Calculated properties

tetragonal Sc$_{5}$PdGe$_{4}$ (No. 123); PET-OMat-S (machine-learned potential); bulk modulus 80 GPa
orthorhombic Li$_{2}$SrPH (No. 63); GW (G₀W₀@HSE06); calculated smallest valence-to-conduction band gap at the same k-point 3.053 eV
monoclinic TiGeO$_{4}$ (No. 8); MACE-MPA-0 (machine-learned potential); ΔH$_{f}$ -2.44 eV per atom
monoclinic W$_{2}$Mo$_{2}$S$_{2}$Te$_{5}$Se (No. 8), -1.5% (001) biaxial strain; r2SCAN+D3(BJ); electron effective mass 0.57 m0
monoclinic Zr$_{2}$Nb$_{2}$Ge$_{3}$ (No. 12); r²SCAN; theoretical density 7.525 g/cc; mean nearest-neighbour distance 2.695 angstrom; length of lattice vector a 10.65 angstrom; unit-cell parameter b 3.679 angstrom; c lattice constant 7.158 angstrom; conventional-cell β 112.8 degrees
La2Sb2Te3 (R-3m); HSE06; DOS within ~0.2 eV of E$_{F}$ 0.685 states/eV per atom
HfO$_{2}$, atomically thin sheet; PBEsol; conduction band minimum below the vacuum level 2.96 eV
monoclinic HfZrSi$_{4}$C$_{6}$ (No. 8), +2% (001) biaxial strain; r²SCAN; volume per atom 12.3 Å^3/atom